Q: What does DFT (r2SCAN) give for a Ga atom (bonded to 4 O; to 5 O without the defect; 1.09 Å from the defect) at an O vacancy (charge 0; the missing O was bonded to 2 Ga and 1 Zn; nearest metals Ga at 1.1 Å, Zn at 2.1 Å, Ga at 2.8 Å, Ga at 3.0 Å and Ga at 3.2 Å) in am-InGaZnO<sub>4</sub> (remark: such values missed their lab check; a learned potential made the glass; the sign means little, as η is near 1)?
A: The quadrupole coupling C_Q of ⁷¹Ga is -21.7 MHz and the field-gradient asymmetry η is 0.96.

Task: estimate the LAK on r2SCAN geometries result for a Ga atom (bonded to 4 O; 3.68 Å from the defect) at interstitial H (charge -1; as H on metal; nearest metals Ga at 1.5 Å, Ga at 2.0 Å, Ga at 3.2 Å, Zn at 3.3 Å and Ga at 3.6 Å) in amorphous oxide of Ga and Zn in the atomic ratio 5:1 (remark: such values missed their lab check; a learned potential made the glass; usually not the lowest form at this charge; includes a lasting rearrangement of the glass).
Answer: quadrupole coupling C_Q of ⁷¹Ga 22.2 MHz

Task: estimate the DFT (r2SCAN) result for a Ga atom (bonded to 4 O; 3.58 Å from the defect) at an O vacancy holding one H (charge +1; as H on metal; the missing O was bonded to 1 In and 2 Ga; nearest metals Ga at 1.7 Å, In at 2.2 Å, Ga at 2.8 Å, In at 3.4 Å and Ga at 3.6 Å) in amorphous oxide of In and Ga in the atomic ratio 1:1 (remark: such values missed their lab check; a learned potential made the glass; includes a lasting rearrangement of the glass).
Answer: quadrupole coupling C_Q of ⁷¹Ga -13.9 MHz and field-gradient asymmetry η 0.86

Q: What does LAK on r2SCAN geometries give for a Ga atom (bonded to 5 O; 3.12 Å from the defect) at an O vacancy (charge +2; the missing O was bonded to 3 In and 1 Ga; nearest metals In at 2.2 Å, Ga at 2.3 Å, In at 2.3 Å, In at 2.8 Å and Ga at 3.1 Å) in amorphous oxide of In and Ga in the atomic ratio 3:1 (remark: such values missed their lab check; a learned potential made the glass)?
A: The quadrupole coupling C_Q of ⁷¹Ga is 15.4 MHz.

Task: estimate the LAK on r2SCAN geometries result for a Ga atom (bonded to 4 O; 2.93 Å from the defect) at interstitial H (charge -1; as H on metal; nearest metals In at 1.9 Å, Ga at 2.4 Å, In at 2.6 Å, Ga at 2.9 Å and In at 3.0 Å) in amorphous oxide of In and Ga in the atomic ratio 2:1 (remark: such values missed their lab check; a learned potential made the glass; usually not the lowest form at this charge).
Answer: quadrupole coupling C_Q of ⁷¹Ga 14.2 MHz

Q: What does LAK on r2SCAN geometries give for a Ga atom (with a share of the trapped electrons; neighbours O at 1.82, 1.89 and 1.89 Å; nearest metal In at 3.05 Å; 1.81 Å from the defect) at an O vacancy (charge 0; the missing O was bonded to 2 In and 1 Ga; nearest metals Ga at 1.8 Å, In at 2.1 Å, In at 2.6 Å, In at 3.1 Å and In at 3.2 Å) in amorphous In-Ga-Zn-O (In:Ga:Zn = 10:1:1) (remark: such values missed their lab check; a learned potential made the glass; it may ionize in a larger cell)?
A: The quadrupole coupling C_Q of ⁷¹Ga is -9.5 MHz and the field-gradient asymmetry η is 0.58.

Q: What does DFT (r2SCAN) give for a Ga atom (bonded to 4 O; 3.01 Å from the defect) at interstitial H (charge -1; as H on metal; nearest metals Zn at 1.7 Å, Zn at 1.8 Å, In at 2.6 Å, In at 2.9 Å and Ga at 3.0 Å) in amorphous In-Ga-Zn oxide (In:Ga:Zn = 5:1:6) (remark: such values missed their lab check; a learned potential made the glass; usually not the lowest form at this charge; the sign means little, as η is near 1)?
A: The quadrupole coupling C_Q of ⁷¹Ga is -19.1 MHz and the field-gradient asymmetry η is 0.99.

Q: What does HSE06 on r2SCAN geometries give for a Ga atom (bonded to 4 O; 3.45 Å from the defect) at an O vacancy holding two H (charge 0; as two H on metals; the missing O was bonded to 1 Ga and 3 Zn; nearest metals Zn at 2.0 Å, Zn at 2.1 Å, Ga at 2.6 Å, Zn at 2.8 Å and Zn at 3.3 Å) in amorphous In-Ga-Zn-O (In:Ga:Zn = 1:3:6) (remark: such values missed their lab check; a learned potential made the glass)?
A: The quadrupole coupling C_Q of ⁷¹Ga is 23.7 MHz.

Q: What does HSE06 on r2SCAN geometries give for a Ga atom (bonded to 5 O; 3.49 Å from the defect) at interstitial H (charge -1; as H on metal; nearest metals Ga at 1.5 Å, Ga at 2.7 Å, Ga at 2.9 Å, Ga at 3.1 Å and Ga at 3.4 Å) in am-Ga<sub>2</sub>O<sub>3</sub> (remark: such values missed their lab check; a learned potential made the glass; usually not the lowest form at this charge)?
A: The quadrupole coupling C_Q of ⁷¹Ga is 15.3 MHz.

Q: What does HSE06 on r2SCAN geometries give for a Ga atom (bonded to 5 O; 3.51 Å from the defect) at an O vacancy (charge +2; the missing O was bonded to 1 In, 1 Ga and 2 Zn; nearest metals Zn at 2.6 Å, Zn at 2.9 Å, Ga at 3.1 Å, In at 3.1 Å and In at 3.4 Å) in amorphous In-Ga-Zn-O (In:Ga:Zn = 3:1:2) (remark: such values missed their lab check; a learned potential made the glass; includes a lasting rearrangement of the glass)?
A: The quadrupole coupling C_Q of ⁷¹Ga is -24.4 MHz.

Task: estimate the LAK on r2SCAN geometries result for a Ga atom (bonded to 4 O; 2.38 Å from the defect) at an O vacancy (charge 0; the missing O was bonded to 3 Ga; nearest metals Ga at 1.6 Å, Ga at 1.6 Å, Ga at 2.4 Å, Ga at 3.2 Å and Zn at 3.4 Å) in amorphous In-Ga-Zn-O (In:Ga:Zn = 1:2:1) (remark: such values missed their lab check; a learned potential made the glass).
Answer: quadrupole coupling C_Q of ⁷¹Ga 21.3 MHz

Q: What does LAK on r2SCAN geometries give for a Ga atom (bonded to 4 O at 1.82 to 1.85 Å) in amorphous In-Ga-Zn oxide (In:Ga:Zn = 4:2:3) (defect-free, quenched sample 2) (remark: such values missed their lab check; a learned potential made the glass)?
A: The quadrupole coupling C_Q of ⁷¹Ga is 6.6 MHz.

Q: What does DFT (r2SCAN) give for a Ga atom (bonded to 4 O; 3.86 Å from the defect) at interstitial H (charge -1; as a hydroxyl; nearest metals Ga at 2.4 Å, Zn at 2.4 Å, Zn at 2.7 Å, Zn at 3.1 Å and Zn at 3.2 Å) in amorphous oxide of Ga and Zn in the atomic ratio 1:1 (remark: such values missed their lab check; a learned potential made the glass; metals trap two of the electrons, and in HSE06 such forms are almost never as stable as charge +1; includes a lasting rearrangement of the glass)?
A: The quadrupole coupling C_Q of ⁷¹Ga is 13.0 MHz and the field-gradient asymmetry η is 0.82.

Task: estimate the LAK on r2SCAN geometries result for a Ga atom (bonded to 4 O at 1.82 to 1.88 Å) in amorphous oxide of Ga and Zn in the atomic ratio 2:1 (non-defective cell, melt-quench realization 2) (remark: such values missed their lab check; a learned potential made the glass).
Answer: quadrupole coupling C_Q of ⁷¹Ga -13.6 MHz

Task: estimate the DFT (r2SCAN) result for a Ga atom (bonded to 5 O; 2.71 Å from the defect) at interstitial H (charge +1; as a hydroxyl; nearest metals Ga at 2.5 Å, Ga at 2.5 Å, In at 2.6 Å, Ga at 2.7 Å and In at 3.1 Å) in amorphous In-Ga-Zn oxide (In:Ga:Zn = 2:2:1) (remark: such values missed their lab check; a learned potential made the glass).
Answer: quadrupole coupling C_Q of ⁷¹Ga 13.9 MHz and field-gradient asymmetry η 0.72

Task: estimate the LAK on r2SCAN geometries result for a Ga atom (bonded to 4 O; 3.85 Å from the defect) at interstitial H (charge -1; as H on metal; nearest metals In at 1.8 Å, In at 2.3 Å, In at 2.4 Å, Zn at 2.7 Å and In at 3.4 Å) in amorphous In-Ga-Zn-O (In:Ga:Zn = 5:1:3) (remark: such values missed their lab check; a learned potential made the glass; usually not the lowest form at this charge; includes a lasting rearrangement of the glass).
Answer: quadrupole coupling C_Q of ⁷¹Ga -8.1 MHz

Q: What does DFT (r2SCAN) give for a Ga atom (bonded to 5 O; 3.30 Å from the defect) at interstitial H (charge -1; as a hydroxyl; nearest metals Zn at 2.5 Å, Ga at 2.6 Å, In at 2.8 Å, In at 2.9 Å and In at 3.0 Å) in amorphous In-Ga-Zn oxide (In:Ga:Zn = 2:3:1) (remark: such values missed their lab check; a learned potential made the glass; metals trap two of the electrons, and in HSE06 such forms are almost never as stable as charge +1; includes a lasting rearrangement of the glass)?
A: The quadrupole coupling C_Q of ⁷¹Ga is 17.2 MHz and the field-gradient asymmetry η is 0.39.

Q: What does DFT (r2SCAN) give for a Ga atom (bonded to 4 O; to 5 O without the defect; 2.44 Å from the defect) at an O vacancy (charge 0; the missing O was bonded to 2 In, 1 Ga and 1 Zn; nearest metals Zn at 1.4 Å, In at 2.3 Å, In at 2.4 Å, Ga at 2.4 Å and Zn at 3.5 Å) in amorphous In-Ga-Zn-O (In:Ga:Zn = 2:1:1) (remark: such values missed their lab check; a learned potential made the glass; it may ionize in a larger cell)?
A: The quadrupole coupling C_Q of ⁷¹Ga is 21.4 MHz and the field-gradient asymmetry η is 0.32.

Task: estimate the r2SCAN with semicore states result for a Ga atom (bonded to 4 O at 1.79 to 1.91 Å) in amorphous In-Ga-Zn-O (In:Ga:Zn = 1:1:4) (non-defective cell, melt-quench realization 2) (remark: such values missed their lab check; a learned potential made the glass).
Answer: quadrupole coupling C_Q of ⁷¹Ga -19.2 MHz

Task: estimate the LAK on r2SCAN geometries result for a Ga atom (bonded to 5 O; 3.74 Å from the defect) at an O vacancy (charge 0; the missing O was bonded to 1 In and 2 Ga; nearest metals Ga at 1.3 Å, Ga at 1.6 Å, In at 2.2 Å, In at 3.4 Å and Ga at 3.4 Å) in amorphous In-Ga-Zn oxide (In:Ga:Zn = 1:4:1) (remark: such values missed their lab check; a learned potential made the glass).
Answer: quadrupole coupling C_Q of ⁷¹Ga -10.0 MHz

Task: estimate the r2SCAN with semicore states result for a Ga atom (bonded to 4 O at 1.83 to 1.86 Å) (the 3rd highest in coupling of 3 such) in amorphous In-Ga oxide (In:Ga = 1:5) (defect-free, quenched sample 2) (remark: such values missed their lab check; a learned potential made the glass).
Answer: quadrupole coupling C_Q of ⁷¹Ga -19.2 MHz

Task: estimate the HSE06 on r2SCAN geometries result for a Ga atom (neighbours O at 1.85, 1.88 and 1.89 Å; H at 1.58 Å; nearest metal Zn at 2.91 Å; 1.58 Å from the defect) at interstitial H (charge -1; as H on metal; nearest metals Ga at 1.6 Å, Ga at 2.5 Å, Zn at 2.8 Å, Zn at 2.9 Å and Zn at 3.4 Å) in amorphous In-Ga-Zn-O (In:Ga:Zn = 1:3:2) (remark: such values missed their lab check; a learned potential made the glass; usually not the lowest form at this charge; includes a lasting rearrangement of the glass).
Answer: quadrupole coupling C_Q of ⁷¹Ga -16.8 MHz and field-gradient asymmetry η 0.88

Task: estimate the LAK on r2SCAN geometries result for a Ga atom (bonded to 4 O; 3.17 Å from the defect) at an O vacancy holding one H (charge +1; as H on metal; the missing O was bonded to 1 In and 3 Ga; nearest metals Ga at 2.1 Å, Ga at 2.1 Å, In at 2.2 Å, Ga at 2.4 Å and Ga at 3.2 Å) in amorphous In-Ga oxide (In:Ga = 1:2) (remark: such values missed their lab check; a learned potential made the glass).
Answer: quadrupole coupling C_Q of ⁷¹Ga 16.8 MHz

Q: What does HSE06 on r2SCAN geometries give for a Ga atom (bonded to 4 O; to 5 O without the defect; 2.33 Å from the defect) at an O vacancy (charge 0; the missing O was bonded to 1 Ga and 3 Zn; nearest metals Zn at 1.3 Å, Zn at 1.6 Å, Zn at 1.8 Å, Ga at 2.3 Å and Zn at 3.3 Å) in amorphous oxide of Ga and Zn in the atomic ratio 1:5 (remark: such values missed their lab check; a learned potential made the glass; the sign means little, as η is near 1)?
A: The quadrupole coupling C_Q of ⁷¹Ga is 11.5 MHz.